{"formula": "W₂V₂B₃C", "sg": "Cm, #8", "xc": "vdW-DF-cx", "remark": "doubtful: it includes the strain energy of another functional's geometry", "formation energy referenced to the Amm2 phases of VWB₂ and VWC₂ [meV per atom]": 116.5}
{"formula": "W₂V₂BC₃", "sg": "Cm, #8", "xc": "DFT (PBEsol)", "remark": "doubtful: the cell and its end members may not have kept one structure", "formation energy referenced to the Amm2 phases of VWB₂ and VWC₂ [meV per atom]": 326.7}